Calculated properties

Calculations on Mg2Ir3Zn in P6_3/mmc with r2SCAN yield an avg. Bader vol. (Mg) of 5.9 Å³, an avg. Bader vol. (Ir) of 24.0 Å³ and an avg. Bader vol. (Zn) of 12.1 Å³.